DFT results

r2SCAN+rVV10 run on α-cristobalite SiO2(101) with 4.9 ≡Si-OH per nm² (one OH per surface Si bearing it), etch step (*NH)(*O)2SiF + HCl(g) → (*O)2SiClF···*NH2 (HCl adding across the Si-N back bond; NH in place of one of the site's O neighbours), 1.63 nm² cell finished: product-state length of the new Si-Cl bond = 2.28 angstrom, product-state length of the new N-H bond = 1.02 angstrom
r2SCAN+rVV10 run on Si(111) with one Cl on each top Si atom, etch step (*Si)SiCl3 → *SiCl + SiCl2(g) (SiCl2 leaving; once the site has reacted with 2 HCl), 1.15 nm² cell (remark: includes the strain of a crowded layer) finished: product-state length of the new Si-Cl bond = 2.11 angstrom
r2SCAN+rVV10 run on amorphous Si3N4 with 4.3 NH2 and 4.3 NH per nm², etch step (*N)3Si(NH2) + HCl(g) → (*N)2SiCl(NH2) + *NH (HCl breaking the Si-N back bond), at a site where one Si atom starts bonded to N at 1.73, N at 1.73, N at 1.79, N at 1.79 Å, 1.16 nm² cell (remark: its edge-sharing tetrahedra may be unusually reactive; one patch of a glass that a learned potential made; one site of one small amorphous model; the surface is metastable, as it has a lower form) finished: product-state length of the new Si-Cl bond = 2.15 angstrom, product-state length of the new N-H bond = 1.02 angstrom